Calculated properties

(101) surface of α-cristobalite SiO$_2$ with a single-silanol density of 4.9 nm⁻², surface O atom (bonded to Si, and to Si of the adsorbate; level with the adsorbate-free surface's top heavy atom) beside the adsorbed product of the step O-SiMe2(NMe2)* + N2H4 → O-SiMe2(NHNH2)* + HNMe2 (earlier: SiMe2(NMe2)2 binds at O-H and loses NMe2 as HNMe2), 0.61 nm⁻² coverage by PBEsol ΔSCF on r2SCAN+rVV10 geometries (remark: its lab check passed, but had no case like this; the product may have lower forms) => O 1s XPS binding energy referred to the vacuum level of the surface before adsorption and calibrated to a single measured peak 537.55 eV, binding energy offset of the oxygen 1s photoemission peak from the substrate's own peak -0.40 eV
Al$_2$O$_3$ (amorphous, 7.2 surface OH per nm²), C atom (bonded to 3 H and O; one of 4 alike) of intact adsorbed Hf(OMe)4, 0.90 nm⁻² coverage by r2SCAN+rVV10 (remark: one small patch, and a learned potential made the glass; the surface is metastable, as it has a lower form; partly dissociated, with a bond stretched by over 18%; a bond of the surface opens) => C–H bond length 1.10 Å, C–O bond length 1.40 Å, height along the surface normal, measured from the adsorbate-free slab's topmost heavy atom 3.1 Å
the gas-phase reaction In(MeCp)3 → In(MeCp)2 + MeCp by PBE0-D3(BJ) => min. d(In-C) to the dissociating ligand, reactant structure 2.232 Å, d$_{max}$(In-C) to the leaving ligand in the reactant 3.338 Å, total Wiberg-Mayer bond order to the dissociating ligand 0.88, relaxed stretching force constant of the bond being broken 130 N/m, total Bader charge of the departing ligand in the reactant complex -0.44 e, vertical bond dissociation energy, electronic energy only 256 kJ mol⁻¹
O-site F in amorphous Ga-Zn mixed oxide ([Ga]:[Zn] = 1:2), O site originally coordinated by Ga (1.92 Å) and three Zn (1.96, 1.99 and 2.09 Å) by r2SCAN (remark: a learned potential made the glass; not checked against measurements; one site in one model; the ion has left its site, so it's more like an interstitial near a neutral vacancy; includes a lasting rearrangement of the glass) => transition level (+/-) below E$_c$ -0.28 eV
H atom in an interstitial position near the boundary between monoclinic HfO$_2$(001) and amorphous SiO$_2$, host a-SiO$_2$, depth from interface 1: 0.9 Å, bonded neighbors: 1 O at q = +1, 1 Si at q = -1 by TASK (remark: one site in one model; one charge is only metastable; the H stays a proton, with its electrons on the stack's own atoms; the same calculation in HSE06 missed its lab check) => defect level (+1/0) measured from the valence band edge of monoclinic HfO$_2$ 5.73 eV
bcc W(110) / 7 atomic planes of N-terminated rock-salt TiN(111) / bcc Mo(110) junction, listed bottom to top, 10:9:10 surface-cell match, strain ≤ 1.1%, close-packed rows parallel by PBEsol + spin-orbit coupling + Landauer transport (remark: the same calculation in r2SCAN missed its lab check on sharp joins of pure metals; an idealized interface) => AR 2.74 fΩ m², mean electron reflectivity seen from the lower W 65.4 %, mean probability of electron backscattering into the upper Mo for incidence from that side 77.6 %, areal Landauer conductance 0.2612 ×10¹⁵ S/m²
intermetallic NaTl (space group Cmcm), r2SCAN-relaxed structure, c < b < a by HSE06 + Boltzmann transport with a constant relaxation time (remark: the same calculation in r2SCAN missed its lab check on Hall coefficients for a constant mean free path; a component's sign depends on the scattering that is assumed; so anisotropic that a polycrystal's value can lie far from the mean) => low-field Hall coefficient R$_0$ for H ∥ a at T = 295 K -1.20 ×10⁻¹⁰ m³/C, 295 K ordinary Hall coeff. (low field, B along b, − for electrons, + for holes) -4.80 ×10⁻¹⁰ m³/C, low-field ordinary Hall coefficient R$_H$ at 295 K for B ∥ c -0.496 ×10⁻¹⁰ m³/C, direction-averaged ordinary low-field Hall coefficient R$_H$ at 295 K (negative for electrons) -2.16 ×10⁻¹⁰ m³/C
Cl–H bond cleavage in adsorbed HCl on Mo(110), leaving Cl* and H* by harmonic transition-state theory on r2SCAN+rVV10//rev-vdW-DF2 (remark: the same calculation in rev-vdW-DF2 missed its lab check on barriers; probably too high; no saddle, as the path falls straight to the products) => log10 of the forward rate coefficient in s⁻¹ at 200 °C 11.5, log10 of the forward rate coefficient in s⁻¹ at 300 °C 11.9, log10 of the forward rate coefficient in s⁻¹ at 400 °C 12.1, log₁₀(k_−1/s⁻¹), reverse step, per site with θ = 1 for each reacting adsorbate, T = 300 °C -9.9, log10 of the reactive sticking probability at 300 °C 0.0
SiH$_2$Cl$_2$ on non-crystalline Si$_3$N$_4$ with surface densities of 4.3 NH$_2$ and 4.3 NH per nm², molecular adsorption, coverage 0.86 nm⁻² by r2SCAN+rVV10 (remark: one small patch, and a learned potential made the glass; the surface is metastable, as it has a lower form) => net Bader charge of the adsorbate -0.05 e, VL shift upon adsorption 1.11 eV
oxygen vacancy near the a-HfO$_2$/a-InGa$_3$Zn$_2$O$_8$ interface, layer: amorphous InGa$_3$Zn$_2$O$_8$, distance from interface 2: 5.0 Å, bonded atoms: 2 Ga + 1 In by HSE06 (remark: one site in one model; a metastable level; the glass itself may hold the carrier; includes a wider rearrangement of the stack; this method missed its lab check; includes rebonding) => vertical transition level relative to the a-InGa$_3$Zn$_2$O$_8$ valence band maximum, q = +1 → 0 3.48 eV, Franck-Condon shift in the final state of the +1 → 0 charge transition 1.52 eV, vertical transition level relative to the a-InGa$_3$Zn$_2$O$_8$ valence band maximum, q = 0 → +1 0.34 eV, Franck-Condon shift in the final state of the 0 → +1 charge transition 1.62 eV, configuration-coordinate difference ΔQ between the +1 and 0 charge states 21.7 amu^½ Å
Si, vacancy–H defect pair (Va$_\text{Si}$–H$_\text{i}$), charge -1, C3v symmetry, atom: the defect's H, with 1 Si as neighbours by r2SCAN (remark: the ground state's spin is unsure) => highest single-atom vibrational wavenumber with all other atoms frozen 2112 1/cm, single-atom vibrational frequency along the axis of intermediate stiffness with all other atoms frozen 543 1/cm, Einstein-oscillator wavenumber ν̃_E for one atom vibrating along its axis of smallest force constant in an otherwise rigid lattice 539 1/cm
a-HfO$_2$ with an OH site density of 6.7 sites/nm², reaction C4H9S* → C4H8 + S* + H* at a full inhibitor layer of butanethiol (bound by BuSH + OH* → C4H9S* + H2O; 3.3 per nm²), in-plane cell area 1.19 nm² by rev-vdW-DF2//r2SCAN+rVV10 (remark: r2SCAN+rVV10 missed its lab check on layers' densities and losses; one patch of a glass that a learned potential made) => activation energy E$_a$ 2.03 eV, reaction energy before product desorption 1.10 eV, reaction energy including product desorption 1.78 eV, desorption energy of the gaseous by-product 0.68 eV
bare Ru(0001), reaction [C5H14NSi]* + HfCp2Cl2 → Cl* + [C5H14NSi]Hf(C5H5)2Cl* (HfCp2Cl2 = dichlorobis(cyclopentadienyl)hafnium) at a full inhibitor layer of (dimethylamino)trimethylsilane (bound by SiMe3(NMe2) → SiC5H14N* + ½ H2; 1.9 per nm²), 1.57 nm² cell, gas at 10 Pa by transition-state theory on optB88-vdW//r2SCAN+rVV10 (remark: not checked against measurements; an unconfirmed saddle; with estimated vibrations) => base-10 logarithm of the unimolecular rate constant from the adsorbed state in s⁻¹ at 250 °C -1.6
F_O defect in a-In-Ga-Zn-O with a cation ratio of In:Ga:Zn = 1:3:6, O site, first shell in the undefected cell: 2 Ga at 1.87, 1.95 Å + 2 Zn at 1.99, 2.33 Å by DD-PBE0 (remark: a learned potential made the glass; not checked against measurements; one site in one model) => transition level (+/-) below E$_c$ -0.01 eV
single Ti adatom on a free-standing pristine 1H-MoSe$_2$ monolayer, relaxed adsorbed position, 81 atoms per periodic cell of the sheet by HSE06+rVV10 on r2SCAN+rVV10 geometries => E$_{HOMO}$ − E$_{vac}$ (atom side) -4.04 eV, LUMO energy referenced to vacuum at the atom-bearing face -3.47 eV
underdense amorphous InGaZnO$_4$ of density 5.53 g/cm³, O atom (bonded to 1 In and 2 Ga at 1.82 to 2.10 Å), sample 8, generated by quenching, no defect introduced by LAK on r2SCAN geometries (remark: such values missed their lab check; a learned potential made the glass) => ¹⁷O quadrupole coupling C_Q (eQV_zz/h) 5.11 MHz